Computed values

* SF$_{4}$ adsorbed on the clean m-HfO$_{2}$(-111) surface, molecular adsorbate, areal density 0.76 nm⁻²: ωB97M-V//r2SCAN+rVV10 (remark: not checked against measurements; at best metastable, as a reacted form is lower in r2SCAN+rVV10) adsorption energy (negative if bound) -0.91 eV
* low quartz (silica), boron at the silicon position complexed with sulfur at the oxygen position ($\mathrm{B_{Si}}$–$\mathrm{S_{O}}$), most stable configuration of each charge state: r2SCAN (remark: not checked against measurements) defect relaxation volume in charge state -1 at E$_{F}$ = E$_{VBM}$ 7.7 Å^3, ΔV$_{rel}$ (q = -1, E$_{F}$ = E$_{C}$) -7.2 Å^3, gradient of formation energy against tensile biaxial strain, (001) plane, charge -1, p-type limit (E$_{F}$ at VBM) -44 meV/%, strain derivative of the defect formation energy for uniaxial stress along [100] (tensile strain positive), charge state -1, E$_{F}$ at the VBM, minimum over defect orientations -41 meV/%, formation energy change per unit tensile strain under [100] uniaxial stress, highest value over orientations, q = -1, E$_{F}$ at the valence band maximum 13 meV/%
* F on O's site in amorphous In-Zn oxide (In:Zn = 1:3), at an O site originally bonded to Zn at 2.02 Å, In at 2.11 Å, In at 2.11 Å, In at 2.45 Å: HSE06 (relaxed in HSE06) (remark: a learned potential made the glass; not checked against measurements; one site in one model) Fermi level, counted upwards from the conduction band minimum, at which the ion takes two electrons and parts into a neutral O vacancy and a distant ion (charge +1) 0.98 eV
* monoclinic zirconium dioxide, cobalt at the zirconium position ($\mathrm{Co_{Zr}}$), charge +1, spin 2, about C1 symmetry, nucleus: O with 1 Co at 1.92 Å and 2 Zr at 2.08 to 2.09 Å, 1.92 Å from the atom with the most spin: r2SCAN on HSE06 geometries (remark: a lower, rearranged state exists; the ground state is unsure; in a test radical the isotropic part was over 25% off the all-electron value) isotropic ¹⁷O hyperfine constant A$_{iso}$ -1.42 MHz, uniaxial hyperfine constant b of the oxygen-17 nucleus (A∥ = a + 2b) 2.32 MHz
* cluster of 3 Mo atoms on the 2×1-reconstructed Si(100) surface with one Cl adsorbed on each dimer atom, putative global minimum, including any reaction with the surface: rev-vdW-DF2 (remark: the same calculation in r2SCAN+rVV10 missed its lab check; an atom lies within the surface; includes the cost of raising sunken adatoms to the surface; it reacts with the surface, and a lower structure may well be missing) average adatom–adatom binding energy per atom of the cluster, isolated-adatom reference (positive = attractive) 1.26 eV
* NH$_{2}$/NH-terminated β-Si$_{3}$N$_{4}$(0001) (6.0 NH$_{2}$ nm⁻², 6.0 NH nm⁻²), band of the less bonded N-H stretch of hydrogen-bonded NH2 bonded to Hf and Si (one mode per cell) at the reacting site after the step N-H* + HfI4 → N-HfI3* + HI, slab model with a cell area of 1.5 nm²: PBEsol (remark: not checked against measurements; the product may have lower forms) integrated IR absorption intensity per cell, polarised along the surface normal 13 km/mol
* CHCHCH adsorbed on Ni-terminated δ-Ni2Si(100) (axes b < a < c) precovered with 19.1 Si per nm², 1.05 nm² cell: rev-vdW-DF2 (remark: the surface itself rearranges; the layer rearranges into a lower form than its reference; an adsorbed state may be short-lived) total net Bader charge summed over the adsorbate atoms -1.87 e, change in work function due to adsorption -0.35 eV, highest unscaled harmonic adsorbate frequency ω$_{max}$ 3030 1/cm
* zinc-blende InP (space group F-43m), P on In's site next to Si on In's site, charge +1, atom: In with 4 P at 2.54 to 2.64 Å, 4.1 Å from the defect: r2SCAN ΔSCF (remark: such values missed their lab check, which had only other elements; one k-point can split like atoms by about 0.3 eV) In 3d core-level shift relative to the perfect crystal 0.45 eV, In 3d BE shift due to initial-state effects, relative to the perfect lattice 0.46 eV, core-hole screening component of the indium 3d XPS chemical shift vs. the defect-free crystal -0.01 eV